DFT results

Task: estimate the r2SCAN+U result for FeCrIrO6 in P-31c.
Answer: mean Bader basin volume (Fe) 7.7 Å³, mean Bader basin volume (Cr) 7.1 Å³, mean Bader basin volume (Ir) 10.6 Å³ and mean Bader basin volume (O) 11.1 Å³

Task: estimate the r²SCAN result for Y2MgIr3Ge4 in P-4m2.
Answer: mean Bader basin volume (Y) 15.6 Å³, mean Bader basin volume (Mg) 5.6 Å³, mean Bader basin volume (Ir) 24.8 Å³ and mean Bader basin volume (Ge) 18.0 Å³

Q: What does r²SCAN give for Y4Ti3O12 in P-1?
A: The mean Bader basin volume (Y) is 12.3 Å³, the mean Bader basin volume (Ti) is 7.6 Å³ and the mean Bader basin volume (O) is 14.0 Å³.

Task: estimate the r²SCAN result for Pd3Cu3B in Fd-3m.
Answer: mean Bader basin volume (Pd) 15.5 Å³, mean Bader basin volume (Cu) 11.0 Å³ and mean Bader basin volume (B) 6.6 Å³

Q: What does r²SCAN give for Ag2InSn2 in P-1?
A: The mean Bader basin volume (Ag) is 21.0 Å³, the mean Bader basin volume (In) is 22.6 Å³ and the mean Bader basin volume (Sn) is 26.8 Å³.

Q: What does r²SCAN give for VCuZn in I4mm?
A: The mean Bader basin volume (V) is 11.8 Å³, the mean Bader basin volume (Cu) is 13.7 Å³ and the mean Bader basin volume (Zn) is 13.8 Å³.

Task: estimate the r²SCAN result for LaNi2Ag3 in P6/mmm.
Answer: mean Bader basin volume (La) 22.5 Å³, mean Bader basin volume (Ni) 14.8 Å³ and mean Bader basin volume (Ag) 18.8 Å³

Task: estimate the r²SCAN result for Zr2Zn3Sn in Fmmm.
Answer: mean Bader basin volume (Zr) 16.3 Å³, mean Bader basin volume (Zn) 17.2 Å³ and mean Bader basin volume (Sn) 25.2 Å³

Task: estimate the r²SCAN result for Pd6PtAu5 in Immm.
Answer: mean Bader basin volume (Pd) 14.9 Å³, mean Bader basin volume (Pt) 17.1 Å³ and mean Bader basin volume (Au) 17.0 Å³

Q: What does r²SCAN give for Ba6Bi2Al12O27 in R3?
A: The mean Bader basin volume (Ba) is 24.8 Å³, the mean Bader basin volume (Bi) is 21.4 Å³, the mean Bader basin volume (Al) is 3.5 Å³ and the mean Bader basin volume (O) is 17.6 Å³.

Q: What does r²SCAN give for glaserite-type K3ScV2O8?
A: The mean Bader basin volume (K) is 18.7 Å³, the mean Bader basin volume (Sc) is 8.4 Å³, the mean Bader basin volume (V) is 7.4 Å³ and the mean Bader basin volume (O) is 16.7 Å³.

Task: estimate the r²SCAN result for Ni6Al3Si in P21/m.
Answer: mean Bader basin volume (Ni) 14.1 Å³, mean Bader basin volume (Al) 5.5 Å³ and mean Bader basin volume (Si) 11.0 Å³

Q: What does r2SCAN+rVV10 give for NaTl3Ce2Se6 in C2/m?
A: The mean Bader basin volume (Na) is 9.8 Å³, the mean Bader basin volume (Tl) is 30.8 Å³, the mean Bader basin volume (Ce) is 19.7 Å³ and the mean Bader basin volume (Se) is 35.0 Å³.

Q: What does r²SCAN give for Ir3Ge2P2 in P21/c?
A: The mean Bader basin volume (Ir) is 18.4 Å³, the mean Bader basin volume (Ge) is 15.2 Å³ and the mean Bader basin volume (P) is 15.2 Å³.

Task: estimate the r²SCAN result for La5Ga in C2/m.
Answer: mean Bader basin volume (La) 34.9 Å³ and mean Bader basin volume (Ga) 32.4 Å³

Q: What does r2SCAN+U give for quadruple perovskite SmCu3Fe4O12?
A: The mean Bader basin volume (Sm) is 13.9 Å³, the mean Bader basin volume (Cu) is 9.1 Å³, the mean Bader basin volume (Fe) is 7.2 Å³ and the mean Bader basin volume (O) is 10.9 Å³.